DFT results

According to DFT-LDA, nitrogen substituting for oxygen (site 2 of 3) in GeSi$_3$O$_8$ (space group C2/m) (doped with 12.5% nitrogen) has a M$_{tot}$ per cell of 0.991 μB and a maximum site-projected spin moment of 0.544 μB.
According to DFT (PBEsol), a neutral Zn vacancy in MgCd2ZnS4 (space group P3m1) (32-atom cell) (remark: doubtful: the moment doesn't fit the electron count, so bands are partly filled on this k-mesh) has a M$_{tot}$ per cell of 1.609 μB and a maximum site-projected spin moment of 0.241 μB.
At the r2SCAN meta-GGA level, a neutral Cs vacancy in Cs2PtI6 (space group Fm-3m) (36-atom cell) (remark: doubtful) shows a M$_{tot}$ per cell of 0.992 μB.
At the rev-vdW-DF2 level, tantalum substituting for molybdenum in 2H-MoSe$_2$ (doped at 1 in 8, biaxially strained by +3.6% in the (0001) plane) (remark: doubtful) shows a M$_{tot}$ per cell of 0.204 μB and a maximum site-projected spin moment of 0.037 μB.
At the r2SCAN meta-GGA level, a neutral Th vacancy in ThSiO4 (space group I41/amd) (36-atom cell) shows a M$_{tot}$ per cell of 4 μB and a maximum site-projected spin moment of 0.397 μB.
According to DFT (PBE), Fe substituting for Ga (site 1 of 3) in InGaN2 (space group Cm) (1 in 9) has a M$_{tot}$ per cell of 4.99 μB and a maximum site-projected spin moment of 3.393 μB.
According to DFT (PBE), manganese substituting for zinc in Mg$_2$CdZnS$_4$ (space group I$\bar{4}$2m) (doped at 1 in 4, biaxially strained by +1.2% in the (001) plane) has a M$_{tot}$ per cell of 5 μB and a maximum site-projected spin moment of 4.238 μB.
According to mBJ, neutral copper in an interstitial position in LaYTa$_2$O$_8$ (space group C2) (24-atom supercell) has a M$_{tot}$ per cell of 1 μB and a maximum site-projected spin moment of 0.121 μB.
At the DFT (PBE) level, a neutral sulfur-on-antimony antisite in KSbS$_2$ (space group C2/c) (32-atom supercell) shows a M$_{tot}$ per cell of 0.999 μB and a maximum site-projected spin moment of 0.267 μB.
According to r2SCAN meta-GGA, a neutral phosphorus interstitial in Al$_4$PAs$_3$ (space group Amm2) (64-atom supercell) has a M$_{tot}$ per cell of 1 μB and a maximum site-projected spin moment of 0.126 μB.
According to DFT (PBEsol), iron substituting for molybdenum (next to 6 S) in Mo$_2$S$_3$Se (space group Pmn2$_1$) (doped with 25% iron) (remark: doubtful: the moment doesn't fit the electron count, so bands are partly filled on this k-mesh) has a M$_{tot}$ per cell of 0.758 μB and a maximum site-projected spin moment of 0.717 μB.
According to DFT (PBE), Zn_Al in tetragonal InGaAl₂N₄ (space group P4̄2m, tetragonal) (25% Zn doping) (remark: doubtful: the moment doesn't fit the electron count, so bands are partly filled on this k-mesh) has a M$_{tot}$ per cell of 0.792 μB and a maximum site-projected spin moment of 0.125 μB.